DFT results

1. B substituting for Si at the coincidence interface of Pnma NiSi(010) with two sheets of graphene, 1.13 nm² per solute atom, 4:21 coincidence of surface unit cells, 12.6° in-plane rotation, strain in graphene of 2.4% and 1%: r²SCAN+rVV10 (remark: not checked against measurements; an idealized interface, with no sites tried inside the graphene) energy of the solute at its most stable segregation site minus that on a substitutional site in bulk NiSi -0.78 eV